Compound, Space group, Theory, Remark, Hole mass (harmonic mean over directions) [m_e]
monoclinic SbNSe, P2_1/c, HSE06+D3(BJ), doubtful, 0.284